PBEsol gives B27 BFe ((001) plane strained biaxially by +1.6%, remaining dimensions unchanged) a mean distance to the nearest neighbour of 1.970 Å, a shortest distance from B to its first shell of neighbours of 1.808 Å and a longest distance from B to its first shell of neighbours of 1.808 Å.